Compound; Space group; Theory; Bulk modulus [GPa]
tetragonal MoNTi; P4/nmm; SG4; 265